Simulation summary

We ran r²SCAN + T-matrix and Boltzmann transport on tungsten replacing gallium in rhombohedral ZnInGaO₄ (indium gallium zinc oxide) (#160) (modeled as ordered, q = +3 defects at 1E20/cm³, no phonon scattering by electrons or holes) (remark: this method missed its lab check on dopants that give free carriers; the defect's scattering is probably a little low; the real, disordered material conducts heat much less well) and found that its avg. phonon-defect scattering rate (ΔIFC only, f = 0.5 THz) is 0.025 ns⁻¹, its avg. phonon-defect scattering rate (ΔIFC only, f = 1 THz) is 0.35 ns⁻¹, its avg. phonon-defect scattering rate (ΔIFC only, f = 1.5 THz) is 1.8 ns⁻¹, its avg. phonon-defect scattering rate (ΔIFC only, f = 2 THz) is 8.2 ns⁻¹, its avg. phonon-defect scattering rate (ΔIFC only, f = 3 THz) is 71 ns⁻¹ and its avg. phonon-defect scattering rate (ΔIFC only, f = 4 THz) is 90 ns⁻¹.
We ran PBEsol on the band of the scissor of CH2 bonded to C and N (mixed with the antisymmetric deformation of CH3 bonded to C; 2 modes per cell) at the reacting site after the step O-H* + O-Hf(NEtMe)3* → (O)2Hf(NEtMe)2* + HNEtMe (earlier: Hf(NEtMe)4 binds at O-H and loses NEtMe as HNEtMe) on amorphous SiO₂ slab bearing 4.1 OH per square nanometer of surface (slab model with a cell area of 1.5 nm²) (remark: not checked against measurements; one small patch, and a learned potential made the glass; the product may have lower forms) and found that its IR intensity per cell with the field normal to the surface is 2.7 km/mol.